compound, space group, functional, remark, result
Cs2PdSe8, I41/acd, r²SCAN+rVV10, -, ab-plane hole mass 1.6 m_0; mh* (∥ c) 3.1 m_0
CsLi2HoI6 (cesium lithium holmium iodide), R-3, r²SCAN+rVV10, 4f levels left out, hull distance 29 meV per atom; density 4.08 g/cm³; formation energy E_f calculated with spin–orbit coupling (SOC) -1.517 eV/atom